Calculated properties

Crystal; Symmetry; Case; Theory; Remark; Result; experimental value
beta-Ga2Se3; Cc; -; DFT (r2SCAN); -; magnetic moment per atom 0.0 Bohr magnetons per atom; -
2H-CuYO2; -; -; Boltzmann equation in r2SCAN; -; "wave-like tunneling fraction of the lattice thermal conductivity at 300 K from the Boltzmann transport equation with r2SCAN 0.60 %; max/min LTC anisotropy at 300 K (DFT-r2SCAN + BTE) 1.41; lattice thermal conductivity along the least conductive direction at 300 K (BTE, r2SCAN) 19.79 W/mK; average frequency-normalised phonon linewidth at 300 K (Boltzmann transport, r2SCAN) 1.70 %; directionally averaged lattice contribution to the thermal conductivity at 300 K (DFT, r2SCAN) 22.5 W/mK"; -
Heusler AlNi2Sc; -; (1 1 0) surface plane, without spin polarization; r2SCAN+rVV10; -; surface energy γ 1.9 J/m^2; -
Sn5AuSe4; I4/mmm; -; r2SCAN+rVV10; -; magnetic moment per atom 0.0 Bohr magnetons per atom; -
schafarzikite-type NiSb2O4; -; (1 0 0) surface plane; r2SCAN+U+rVV10; -; surface energy γ 0.7 J/m^2; -
GaPdBa2; R3m; -; rev-vdW-DF2; -; magnetic moment per atom 0.0 Bohr magnetons per atom; -
PdSe2O5; C2/c; -; r2SCAN with independent particles and HSE06's gap; -; "Abbe value 23.5; spread of the absorption onset energy E_onset between polarisations 0.15 eV; IPA optical dielectric constant 4.13; photovoltaic efficiency limit for an absorber thickness of 500 nm 1.2 %; absorption coefficient at 589 nm 0.00 per μm"; -
Mo8ZnO10; I41md; -; DFT (r2SCAN); -; bulk modulus K 232 GPa; -
antiperovskite SnY3C; -; -; the Boltzmann equation for a metal (r2SCAN, scaled by Ziman's formula, with PBEsol's spin-orbit correction); -; phonon-limited resistivity at 77 K from the Ziman formula (r2SCAN, including any spin-orbit correction) 5.07 micro-ohm cm; -
Pr3Mo2N6; I4/mmm; (001) surface; DFT (r2SCAN); -; surface energy γ 1.3 J/m^2; -
AlGeO3; P-31m; -; Meep, on r2SCAN with the gap of HSE06; -; metalens zone efficiency at 633 nm 16.4 %; -
alpha-Sr2VO4; I4/mmm; (001) surface; DFT (r2SCAN); -; surface energy γ 0.7 J/m^2; -
Ag2SnTeS2; Cmc21; -; HSE06+D3; -; "calculated smallest valence-to-conduction band separation at the same k-point 1.23 eV; crystallographic density Dx 5.59 g/cm³; formation energy with respect to competing phases 104 meV atom⁻¹"; -
MnVO4; C2/c; -; r2SCAN+U; -; formation energy from the elements -2.2 eV atom⁻¹; -
InSbSe3; P21/m; -; r2SCAN+rVV10; -; "shear elastic modulus 21 GPa; E-modulus 53 GPa"; -
PtNi2Y6; Immm; -; DFT (r2SCAN); -; V/N 24 Å³/atom; -
Zn4SeS3; R3m; -; hybrid DFT (HSE06); -; largest eigenvalue of the κl tensor at 300 K (HSE06 + BTE) 18.85 W/mK; -
Fe2CoGa; F-43m; (110) surface; DFT (r2SCAN); -; workfunction 4.7 eV; -
sodium hexahydroxogermanate (Na2Ge(OH)6); P-3; -; r2SCAN+rVV10; -; "shear elastic modulus 23 GPa; E-modulus 57 GPa"; -
AlB2-type niobium diboride; -; -; DFT (PBEsol); -; intrinsic resistivity at 300 K 9 micro-ohm cm; resistivity 12 μΩ cm (293 K)
ordered HgTe0.8Se0.2; R3m; -; HSE06+D3; -; magnetic moment per atom 0.0 Bohr magnetons per atom; -
CoTi2O10P2; P21/c; -; Boltzmann equation in r2SCAN+U; without scattering by spins; "lattice thermal conductivity anisotropy κ_max/κ_min at 300 K (r2SCAN+U, BTE) 1.32; smallest principal value of the lattice thermal conductivity tensor at 300 K from the Boltzmann transport equation with r²SCAN+U 4.22 W/mK; directionally averaged κL at 300 K (BTE, r2SCAN+U) 4.77 W/mK; average κ_lat (r2SCAN+U, 300 K, grain size 50 nm) 3.2 W/mK"; -
PtTm3; Pnma; -; DFT (r2SCAN); -; bulk modulus K 64 GPa; -
NbSe2Cl2; P-1; -; strained cells' levels (r2SCAN, without spin-orbit coupling); -; hole deformation potential 0.9 eV; -